one Pt atom adsorbed on the Co(0001) slab with an applied equibiaxial tensile strain of 3% / transition-state theory on r2SCAN+rVV10 with RPBE's prefactor (remark: not checked against measurements; only a scale, as the barrier is under 3 kT) / hopping rate per path in the easiest direction at 100 °C 8.9e+10 s⁻¹ / hopping rate per path in the easiest direction at 250 °C 2.1e+11 s⁻¹ / hopping rate per path in the easiest direction at 400 °C 3.3e+11 s⁻¹
cation-terminated In₀.₅Ga₀.₅As(001)/Al₂O₃ heterostructure, O atom (bonded to 3 Al at 1.76 to 1.84 Å; 3.4 Å from the defect's centre; 2.3 Å into the amorphous Al2O3 from the interface) at a Ga dangling bond (backed by two As and one O) with added F (charge 0; 0.1 Å into the In0.5Ga0.5As from the interface) in a stack / DFT-HSE06 (remark: one small model of the interface; the alloy is an ordered stand-in) / ground-state IAO charge of O -0.91 e
rutile TiO2 (space group P42/mnm), Re on Ti's site, net spin 0 μB at charge +3 and 1 μB at charge +2 / DD-r2SCAN (remark: depends on the cell's size; such values missed their lab check) / vertical transition energy for radiative electron capture, initial charge state +3 0.62 eV / vertical optical transition energy for electron ionization at q = +2 2.57 eV
diamond cubic Si, complex of a bismuth substitutional and a carbon substitutional, most stable geometry for each charge state / DFT-HSE06 / change in defect formation energy at -1.5% volumetric strain under hydrostatic deformation, charge state 0 -63 meV / change in defect formation energy at +1.5% volumetric strain under hydrostatic deformation, charge state 0 58 meV / formation energy relative to the unstrained crystal at -2% biaxial strain in the (001) plane, most stable orientation, defect charge 0 -130 meV / formation energy relative to the unstrained crystal at +2% biaxial strain in the (001) plane, most stable orientation, defect charge 0 75 meV / change in defect formation energy at -1% strain under uniaxial stress along [110] for charge state 0, most favorable orientation -67 meV / change in defect formation energy at +1% strain under uniaxial stress along [110] for charge state 0, most favorable orientation -23 meV
amorphous phase of In-Ga-Zn-O with 3:2:1 cation stoichiometry, O atom (of a hydroxyl; neighbours Ga at 1.93 Å (which has 5 O), In at 2.23 Å (6 O); H at 0.987 Å; 0.99 Å from the defect) at interstitial H (charge +1; as a hydroxyl; nearest metals Ga at 2.4 Å, In at 2.6 Å, Ga at 2.7 Å, Ga at 3.1 Å and Ga at 3.2 Å) / r2SCAN ΔSCF (remark: a learned potential made the glass; includes a lasting rearrangement of the glass; without the cell's charged background, about 0.2 eV higher per unit of positive charge) / ΔEB(O 1s) with respect to the pristine-film O average 1.31 eV
an N vacancy near the interface of h-BN on monolayer WSe2, 1.9 Å into the h-BN from interface 1, at a site bonded to 3 B / HSE06+D3(BJ) (remark: one site in one model) / net magnetic moment (spin only) in charge state 0 1 μB / R_min(B-B) across the vacancy (charge 0) 2.20 Å / highest Hirshfeld atomic spin density, on B, q = 0 0.31 μB
bixbyite In₂O₃, palladium atom occupying an indium lattice site, charge 0, spin 1/2, on the In site with 6 O at a mean 2.18 Å, about Ci symmetry, nucleus: In with 6 O at 2.12 to 2.23 Å, 3.81 Å from the atom with the most spin, mean of 2 alike / r2SCAN on HSE06 geometries (remark: the isotropic part lacks core polarization) / Fermi contact hyperfine parameter a of ¹¹⁵In 11.6 MHz / ¹¹⁵In anisotropic HF coupling A_aniso (A∥ = A_iso + 2A_aniso) 0.36 MHz
a-InGaZnO₄ with 6.9 surface OH sites per nm², band of the symmetric Mo-O stretch of O bonded to Mo (one mode per cell) at the reacting site before the step O-H* + O-MoO2Cl* → (O)2MoO2* + HCl (earlier: MoO2Cl2 binds at O-H and loses Cl as HCl), cell area 1.2 nm² / rev-vdW-DF2 (remark: such values missed their lab check in r2SCAN+rVV10; one small patch, and a learned potential made the glass) / harmonic normal-mode frequency 954 cm⁻¹
zinc blende GaSb, complex of a zinc atom occupying a gallium lattice site and hydrogen at an interstitial site, most stable geometry for each charge state / DFT-HSE06 (remark: it may have changed its form; not checked against measurements) / formation energy relative to the unstrained crystal at -2% biaxial strain in the (001) plane, most stable orientation, defect charge 0 79 meV
TaC (space group Fm-3m), suspended 0.76 nm diameter [100]-oriented nanowire, Ta₉C₉ per period, 18 atoms in total / DFT-r2SCAN (remark: this method missed its lab check on elements' work functions; may not be converged in k-points) / work function Φ 3.53 eV
hydroxylated α-cristobalite SiO₂(101) (single silanols, 4.9 OH/nm²), reaction O-Sn(iPr)(NMe2)2* + H2O → O-Sn(iPr)(NMe2)(OH)* + HNMe2 (co-reactant's ligand exchange; following O-H* + Sn(iPr)(NMe2)3 → O-Sn(iPr)(NMe2)2* + HNMe2; the grafted Sn is bonded to one O of the surface), 1.63 nm² supercell / transition-state theory on rev-vdW-DF2//r2SCAN+rVV10 (remark: r2SCAN+rVV10 missed its lab check on barriers; the products lie above the transition state) / lg(k/s⁻¹) for passage over the barrier from the adsorbed state at 100 °C 11.3 / lg(k/s⁻¹) for passage over the barrier from the adsorbed state at 200 °C 11.5 / lg(k/s⁻¹) for passage over the barrier from the adsorbed state at 300 °C 11.6 / lg(k/s⁻¹) for passage over the barrier from the adsorbed state at 400 °C 11.7
Cu(001)/P4mm-PbZr₀.₅Ti₀.₅O₃(001)/Cu(001) junction in short circuit, 16 cation planes thick, ending in (Zr,Ti)O2 below and PbO above, ordered alloy, fcc Cu strained to fit the film, single domain, polarized toward the top interface / PBEsol with a finer k-mesh on r2SCAN+rVV10 geometries (remark: the same calculation in HSE06 missed its lab check) / n-type SBH (polarization away from the interface) 1.20 eV / electron barrier height for polarization directed toward the interface 0.77 eV / EF − EV at the interface that the polarisation points away from 1.20 eV / p-type Schottky barrier with polarisation pointing towards the interface 1.63 eV